Calculations on the (001) surface plane of PoSe3 (space group Im-3m) (8.8 Å film) with SCAN+rVV10 (remark: doubtful: it includes the strain energy of another functional's geometry) yield a surface energy of 0.34 J/m².
With HSE06, we obtain for a thin (110)-oriented layer of Sc4Ru3Si (about 9 Å thick (on the ordered crystal's own axes), with Ni for the outermost Ru) a density of states within about 0.2 eV of the Fermi level of 0.473 states/eV per atom.
With EAM (force field), we obtain for Fe2Pd5Pt (space group I4/mmm) a bulk modulus of 196 GPa.
With PET-OMat-S (machine-learned potential), we obtain for V2RhC (space group P63/mmc) a formation energy of -0.52 eV per atom.
Calculations on W2NbGe2Si4 (space group Fmm2) with PBEsol yield a volume of 14.2 Å³ per atom.
Calculations on hcp Sn (space group P63/mmc) with PBEsol yield a density of states within about 0.2 eV of the Fermi level of 0.508 states/eV per atom and a mean Fermi velocity of 12.50 10⁵ m/s.
With r2SCAN+D3(BJ)-ATM, we obtain for Hf2CS (space group R3m) a density of states within about 0.4 eV of the Fermi level of 0.139 states/eV per atom.
With HSE06, we obtain for the (10-10) surface plane of In2AlAs3 (space group P-3m1) (6.8 Å film) a calculated band gap of 0.00 eV.
Calculations on DyNbO4 (space group C2/c) with LDA yield a magnetic moment of 0.83 μB per atom.
With HSE06, we obtain for a neutral Cd vacancy (site 2 of 3) in Cd6S5Se (space group P31m) (36-atom cell) a calculated widest gap near the Fermi level of 1.537 eV and a largest spin moment on one atom of 0.434 μB.
Calculations on LuOF (space group R-3m) with HSE06 yield a volume of 12.5 Å³ per atom.
With LDA, we obtain for the (110) surface plane of Hf2ZrNi (space group P4/mmm) (4.5 Å film) a density of states within about 0.2 eV of the Fermi level of 1.138 states/eV per atom.
Calculations on Hf3Pd2NiGaAl2 (space group Amm2) with r2SCAN+rVV10 yield a formation energy of -0.73 eV per atom.
With optPBE-vdW, we obtain for Y2Cu2Ga (space group Cmmm) a density of states within about 0.2 eV of the Fermi level of 0.708 states/eV per atom.
With r²SCAN, we obtain for neutral N_i in TaP (space group I41md) (36-atom cell, P-rich) a formation energy of 1.59 eV.
Calculations on Ni_Ru (8-fold site) in Y3NbRu4 (space group P4/mmm) (1 in 16) with HSE06 yield a density of states within about 0.4 eV of the Fermi level of 0.321 states/eV per atom.
Calculations on In_Cu (site 1 of 2) in Sr2Cu3O5 (space group Cmmm) (1 in 12) with PBEsol yield a density of states within about 0.4 eV of the Fermi level of 0.210 states/eV per atom.
Calculations on Ta2Ir2AlSb (space group I-42d) with PET-MAD-S 1.6 (machine-learned potential) yield a bulk modulus of 173 GPa.
With HSE06, we obtain for SrAg9Zn3 (space group C2/m) a density of states within about 0.4 eV of the Fermi level of 0.295 states/eV per atom.
With AM05, we obtain for the (110) surface plane of Co3CuAl4 (space group P2/m) (11.5 Å film) a work function of 4.37 eV.
Calculations on neutral N_i in CaNiCuSi2 (space group I-4m2) (25-atom cell, from the pure elements) with SevenNet-0 (machine-learned potential) yield a formation energy of -0.37 eV.
With PBEsol, we obtain for neutral B_i in Ta2VN3 (space group P-6m2) (24-atom cell) a density of states within about 0.4 eV of the Fermi level of 0.306 states/eV per atom.
With PBEsol, we obtain for Zn_Hf in HfSi2 (space group C2/c) (1 in 10) a density of states within about 0.4 eV of the Fermi level of 0.253 states/eV per atom.
With r²SCAN, we obtain for Na_Zr (18-fold site) in Zr2Ru12Si7 (space group P-6) (1 in 4) a lattice constant a of 9.458 Å, a lattice constant c of 3.900 Å, a mean distance from the doped site to its 18 nearest neighbours of 3.166 Å and a change in volume per atom of 0.580 %.